Within DFT (PBEsol), the rhombohedral MoNaO$_{2}$(11-20) surface (space group R-3m) (4.2 Å thin film) is found to have an average nearest-neighbour interatomic distance of 2.107 Å, a slab thickness between the outermost nuclei of 3.507 Å and a shortest interatomic distance of 1.998 Å.
Within DFT (PBE), the rock-salt TiN(001) surface (10.6 Å thin film) is found to have an average nearest-neighbour interatomic distance of 2.080 Å, a slab thickness between the outermost nuclei of 8.625 Å and a shortest interatomic distance of 2.009 Å.
the monoclinic ordered Hf$_{0.5}$Zr$_{0.5}$O$_{2}$(010) surface (space group Pc) (5.0 Å thin film) was studied in DFT (PBEsol), where its average nearest-neighbour interatomic distance equals 1.995 Å, its slab thickness between the outermost nuclei equals 4.179 Å and its shortest interatomic distance equals 1.947 Å.
the monoclinic TeSe(100) surface (space group C2) (11.1 Å thin film) was studied in DFT (PBEsol), where its average nearest-neighbour interatomic distance equals 2.701 Å, its slab thickness between the outermost nuclei equals 9.079 Å and its shortest interatomic distance equals 2.636 Å.
Within DFT (PBEsol), the orthorhombic WTa(100) surface (space group Cmmm) (14.4 Å thin film) is found to have an average nearest-neighbour interatomic distance of 2.716 Å, a slab thickness between the outermost nuclei of 12.71 Å and a shortest interatomic distance of 2.629 Å.
The (110) surface of TaNb3 (space group Fm-3m) (9.3 Å film) was studied in DFT (PBEsol), where its average nearest-neighbour interatomic distance equals 2.747 Å, its slab thickness between the outermost nuclei equals 6.782 Å and its shortest interatomic distance equals 2.736 Å.
Within DFT (r2SCAN), the orthorhombic ordered In$_{0.5}$Ga$_{0.5}$Sb(100) surface (space group Pmn2$_{1}$) (8.9 Å thin film) is found to have an average nearest-neighbour interatomic distance of 2.693 Å, a slab thickness between the outermost nuclei of 7.495 Å and a shortest interatomic distance of 2.634 Å.
Within DFT (PBEsol), the tetragonal Pt$_{2}$Si(100) surface (space group I4/mmm) (9.8 Å thin film) is found to have an average nearest-neighbour interatomic distance of 2.434 Å, a slab thickness between the outermost nuclei of 8.000 Å and a shortest interatomic distance of 2.403 Å.